DFT results

Zr3CuAu2Ga3Sn3 [P-1], -3% biaxial strain in the (010) plane | PET-MAD-S 1.6 (machine-learned potential) | E_strain 19.61 meV per atom | mean in-plane normal stress in the tension-positive convention -5.655 GPa
SrRu2O6 [P-31m], -1.5% biaxial strain in the (0001) plane | PBEsol | E_strain 4.794 meV per atom | mean in-plane normal stress in the tension-positive convention -3.514 GPa
Be3Hg2ZnS6 [P3m1], -1.2% biaxial strain in the (0001) plane | r2SCAN | E_strain 2.302 meV per atom | mean in-plane normal stress in the tension-positive convention -1.676 GPa
2H-Ge, (11-20) plane strained biaxially by -1.2% | AM05 | E_strain 3.194 meV per atom | mean in-plane normal stress in the tension-positive convention -1.852 GPa
trigonal GaAlAs₂ (gallium aluminum arsenide) [P3m1], (0001) plane strained biaxially by +0.5% | PBEsol | E_strain 0.480 meV per atom | mean in-plane normal stress in the tension-positive convention 0.800 GPa
tetragonal GeSe₂ [I-42d], (110) plane strained biaxially by +1.5% | rVV10 (remark: doubtful: it relaxed to a cell whose proportions differ from the given one's by over 8%) | E_strain 1.704 meV per atom | mean in-plane normal stress in the tension-positive convention 0.671 GPa
InAl5AsSb5 [P3m1], +1.5% biaxial strain in the (11-20) plane | LDA | E_strain 4.569 meV per atom | mean in-plane normal stress in the tension-positive convention 1.708 GPa
orthorhombic GeO₂ [Ima2], uniaxial [100] strain of -1% | r2SCAN | E_strain 0.273 meV per atom | axial stress under uniaxial loading (tensile positive) -0.440 GPa
Mg3TaN3 [Cmcm], -1% biaxial strain in the (100) plane | r2SCAN | E_strain 1.067 meV per atom | mean in-plane normal stress in the tension-positive convention -1.320 GPa
L12 Pt3Ni [Pm-3m], +6.75% shear strain between [110] and [001] | PBEsol (remark: doubtful) | E_strain 23.90 meV per atom
monoclinic Ba₂Cu₂SSeTe [Cm], (001) plane strained biaxially by +1% | PBEsol | E_strain 1.109 meV per atom | mean in-plane normal stress in the tension-positive convention 0.698 GPa
orthorhombic AsGaInN [Pmn2₁], (001) plane strained biaxially by -3% | PET-OMat-S (machine-learned potential) | E_strain 13.26 meV per atom | mean in-plane normal stress in the tension-positive convention -3.732 GPa
trigonal Al₃As₃InSb [P3m1], (10-10) plane strained biaxially by +1.5% | PBEsol | E_strain 4.381 meV per atom | mean in-plane normal stress in the tension-positive convention 1.801 GPa
tetragonal Ca-Zr-Ir compound CaZrIr₂ [P4/mmm], (001) plane strained biaxially by -4.5% | MACE-MPA-0 (machine-learned potential) | E_strain 44.50 meV per atom | mean in-plane normal stress in the tension-positive convention -8.065 GPa
tetragonal AcZn₂VN₄ (actinium zinc vanadium nitride) [I-42m], uniaxial [001] strain of -1% | PBEsol | E_strain 0.352 meV per atom | axial stress under uniaxial loading (tensile positive) -0.880 GPa
10H-SZn [P6₃mc], (0001) plane strained biaxially by -2.4% | LDA | E_strain 11.94 meV per atom | mean in-plane normal stress in the tension-positive convention -4.389 GPa
Cs2K3NaH4F2 [C2], +1% biaxial strain in the (001) plane | r2SCAN | E_strain 0.441 meV per atom | mean in-plane normal stress in the tension-positive convention 0.296 GPa
Ga2AlN3 [P3m1], +1% uniaxial strain along [0001] | PBEsol | E_strain 1.162 meV per atom | axial stress under uniaxial loading (tensile positive) 3.734 GPa
tetragonal O₃SrTi [I4/mcm], uniaxial [100] strain of +1% | PET-MAD-S 1.6 (machine-learned potential) | E_strain 0.996 meV per atom | axial stress under uniaxial loading (tensile positive) 2.668 GPa
wurtzite CdSe [P63mc], +1% biaxial strain in the (10-10) plane | r2SCAN | E_strain 1.245 meV per atom | mean in-plane normal stress in the tension-positive convention 0.690 GPa
rhombohedral As₂Ga₃In₂P₃ [R3m], (11-20) plane strained biaxially by +1% | r2SCAN | E_strain 2.239 meV per atom | mean in-plane normal stress in the tension-positive convention 1.514 GPa
Ga3AlPAs3 [Pmm2], +1.5% biaxial strain in the (001) plane, other dimensions held | GFN1-xTB (tight binding) | E_strain 4.012 meV per atom | mean in-plane normal stress in the tension-positive convention 1.840 GPa
AlSiP [P3m1], -1.5% uniaxial strain along [0001] | r2SCAN | E_strain 2.541 meV per atom | axial stress under uniaxial loading (tensile positive) -2.637 GPa
trigonal Mg₃ZnO₄ (magnesium zinc oxide) [P3m1], (0001) plane strained biaxially by -0.75% | rigid-ion Morse (force field) | E_strain 0.849 meV per atom | mean in-plane normal stress in the tension-positive convention -1.532 GPa
BaGa [R-3m], +3% uniaxial strain along [11-20], other dimensions held | r2SCAN | E_strain 5.814 meV per atom | axial stress under uniaxial loading (tensile positive) 1.582 GPa
tetragonal Ge₃O₈Si [P-4], under biaxial strain of +2.4% in the (001) plane, other dimensions fixed | r2SCAN | E_strain 3.053 meV per atom | mean in-plane normal stress in the tension-positive convention 1.267 GPa
Al5P4Sb [I-4], -1.5% biaxial strain in the (001) plane | PBEsol | E_strain 3.706 meV per atom | mean in-plane normal stress in the tension-positive convention -1.800 GPa
tetragonal Ir-Ag-Au-Sn compound Ir₂AgAuSn₈ [I4/mmm], shear strain of +6.75% between the [001] and [100] directions | MACE-MPA-0 (machine-learned potential) | E_strain 6.703 meV per atom | σ_shear 1.271 GPa
tetragonal STeZn₂ [P-4m2], uniaxial [001] strain of +0.8% | PET-OMAD-S+D3(BJ) (machine-learned potential) | E_strain 0.270 meV per atom | axial stress under uniaxial loading (tensile positive) 0.488 GPa
2H delafossite AgAlO₂, (11-20) plane strained biaxially by +1.5% | r2SCAN+D3(BJ) | E_strain 6.677 meV per atom | mean in-plane normal stress in the tension-positive convention 6.363 GPa
α-GeTe [R3m], +1.5% shear strain between [0001] and [1-100] | SCAN | E_strain 0.989 meV per atom | σ_shear 0.737 GPa
YSi2 [P6/mmm], +2.4% uniaxial strain along [1-100] | HSE06 (remark: doubtful) | E_strain -7.233 meV per atom